Computed values

formula & case & method & remark & result \\
\hline
t-phase Hf0.5Zr0.5O2 (P42/nmc) with 6.25% Sr (cation-site basis) and 3.12% compensating O vacancies (O-site basis) & fully relaxed, single Hf15Zr15Sr2O62 SQS & r²SCAN+rVV10 & the tetragonal cell is distorted, and is tetragonal only on average & cell volume per cation 33.80 Å³ \\
reaction cyclo[CH(SiH)CHCHCHCH]* → cyclo[CH(Si)CHCHCHCH]* + H* on Si-terminated C49-TiSi2(021) (axes a < c < b) & - & r²SCAN+rVV10//rev-vdW-DF2 & the same calculation in rev-vdW-DF2 missed its lab check & E_a from the adsorbed reactant 0.86 eV \\
gaseous Hf(SiH3)Cl3 & name: trichloro(silyl)hafnium & ωB97M-V without VV10//ωB97X-D3(BJ) & - & μ_tot 0.59 D \\
polar orthorhombic (Pca21) ZrO2 with uncompensated vacancies on 1.56% of the O sites & (001) film at -2% biaxial strain, Zr32O63 cell & HSE06 on r²SCAN+rVV10 geometries & not checked against measurements & calculated E_gap (counting any defect levels) 2.39 eV \\
5-layer stack of WSe2 in AbA BcB CaC AbA BaB stacking & bottom-up stacking notation, uppercase anions & HSE06 on r²SCAN+rVV10 geometries & not checked against measurements & E_v(Γ) vs. top-surface vacuum level -5.276 eV; layer 1 contribution to the VBM (layers counted from the bottom) 1 %; layer 2 contribution to the VBM (layers counted from the bottom) 12 %; layer 3 contribution to the VBM (layers counted from the bottom) 34 %; layer 4 contribution to the VBM (layers counted from the bottom) 41 %; layer 5 contribution to the VBM (layers counted from the bottom) 12 % \\
isolated slab with 5 metal-atom layers built from bulk P21/c ZrO2 in the (111) orientation & -3% in-plane biaxial strain, unpassivated & r²SCAN+rVV10 & not checked against measurements; the k-mesh can miss a band edge & mean ionization potential (IP) of the top and bottom surfaces 7.33 eV; electron affinity χ (two-surface average) 3.01 eV; calculated E_gap (counting any surface states) 4.32 eV \\
amorphous In-Ga oxide (In:Ga = 1:5) & O atom (bonded to 3 Ga; 3.72 Å from the defect) at interstitial H (charge +1; as a hydroxyl; nearest metals Ga at 2.4 Å, Ga at 2.5 Å, In at 2.5 Å, Ga at 2.8 Å and Ga at 2.9 Å) & DFT (r2SCAN) & such values missed their lab check; a learned potential made the glass & ¹⁷O quadrupolar coupling constant C_Q 7.11 MHz; quadrupolar asymmetry parameter η_Q 0.10 \\
homogeneous gas-phase protolytic reaction between MoF6 and HCOOH producing Mo(HCOO)F5 and HF & - & transition-state theory with Eckart tunneling on r²SCAN-D4//ωB97X-D3(BJ) (ωB97X-V for some structures) & the same calculation in ωB97M-V missed its lab check on rates & log10 k_HPL at 100 °C (k in cm³/molecule/s) -20.1; log10 k_HPL at 200 °C (k in cm³/molecule/s) -18.8; log10 k_HPL at 300 °C (k in cm³/molecule/s) -17.9; log10 k_HPL at 400 °C (k in cm³/molecule/s) -17.2 \\